{"formula": "BaAg₂S₂", "sg": "No. 164", "case": "under biaxial strain of +3% in the (101̄0) plane, other dimensions fixed", "xc": "MACE-MPA-0 (machine-learned potential)", "strain energy [meV atom⁻¹]": 15.49, "mean biaxial stress (tension positive) [GPa]": 3.135}
{"formula": "Y4As2Te3", "sg": "P-43m", "xc": "DFT (PBE)", "formation enthalpy [eV/atom]": -0.85}
{"formula": "Li₇BiO₆", "sg": "No. 146", "xc": "hybrid DFT (HSE06)", "theoretical minimum direct band gap [eV]": 3.748}
{"formula": "ordered CdS₀.₇₅Se₀.₂₅", "sg": "No. 38", "case": "-1.5% uniaxial strain parallel to [010]", "xc": "DFT (PBE)", "theoretical minimum direct band gap [eV]": 0.805}